First-principles data

When a freestanding sheet of Pb₅Se₆Sn (space group Amm2) (layer count 1) is calculated with r²SCAN+rVV10 (remark: doubtful), the electron effective mass is 0.13 m_e.
We ran rVV10 on a freestanding sheet of PS₃Zn (space group P-1) (2 layers thick) and found that its electron effective mass is 0.35 m_e.
We ran r²SCAN on a freestanding sheet of Bi₂SbScSe₆ (space group Cm) (2 layers thick) and found that its electron effective mass is 0.23 m_e.
When BaO₆PbZr₂ (space group Imm2) is calculated with PBEsol, the electron effective mass is 0.58 m_e.
We ran MS0 on ordered Li₃Ba₂Ta₀.₅Nb₀.₅N₄ (space group C2) (remark: doubtful) and found that its electron effective mass is 0.99 m_e.
When Mg2Zn4SeS4Te (space group Cm) is calculated with PBEsol, the electron effective mass is 0.16 m_e.
We ran PBEsol on Sn2Ge6Se3STe4 (space group Pm) (remark: doubtful: the gap is so narrow that the bands may be inverted) and found that its electron effective mass is 0.17 m_e.
When BaOSSr (space group I-4m2) is calculated with PBEsol+D3, the electron effective mass is 0.43 m_e.
We ran sX-LDA on NaBeP (space group P4/nmm) and found that its electron effective mass is 0.46 m_e.
We ran HISS on a freestanding sheet of CdPbS₄Sn₂ (space group Pm) (layer count 1) and found that its electron effective mass is 0.15 m_e.
We ran mBEEF on GaAl4N2P3 (space group I-4m2) and found that its electron effective mass is 0.16 m_e.
When MgPbSe₂ (space group R3m) is calculated with PBEsol, the electron effective mass is 0.33 m_e.
When Al₂BGaInP₅ (space group Cm) is calculated with PBEsol (remark: doubtful: the gap is so narrow that the bands may be inverted), the electron effective mass is 0.18 m_e.
We ran LDA on ordered Ca₃Si₀.₅Ge₀.₅N₃ (space group R3) and found that its electron effective mass is 1.23 m_e.
We ran r²SCAN on BrI₂Pt (space group C2/c) and found that its electron effective mass is 0.43 m_e.
When a freestanding sheet of Bi₂S₄Sb₄Te₅ (space group Cm) (layer count 1) is calculated with rVV10, the electron effective mass is 0.13 m_e.
When LuO₃Y (space group R-3) is calculated with r²SCAN, the electron effective mass is 0.47 m_e.
When O₄VY (space group I4₁/amd) is calculated with TASK, the electron effective mass is 1.32 m_e.
We ran TPSS on LaO₃Sc (space group P-6m2) and found that its electron effective mass is 0.53 m_e.
We ran HSE06+D3(BJ) on a freestanding sheet of Br₆Ca₂Hg (space group C2/m) (2 layers thick) and found that its electron effective mass is 0.54 m_e.
When Na3LiC4N4 (space group Pm) is calculated with LDA (remark: doubtful), the electron effective mass is 3.23 m_e.
When a sheet of SbTeBr (space group P3m1) (1 layer) is calculated with LAK, the electron effective mass is 0.17 m_e.
When H₆MnNa₂ (space group Fm-3m) is calculated with LDA (VWN), the electron effective mass is 1.52 m_e.
When PtS₂Se₄SnZr (space group Cm) is calculated with r²SCAN+rVV10, the electron effective mass is 0.79 m_e.